Computed values

With MS2, we obtain for a neutral Ga vacancy defect in hexagonal GaBS$_2$ [P$\bar{6}$m2] (32-atom supercell, referenced to the pure elements) (remark: doubtful: it includes the strain energy of another functional's geometry) a formation energy of 3.59 eV.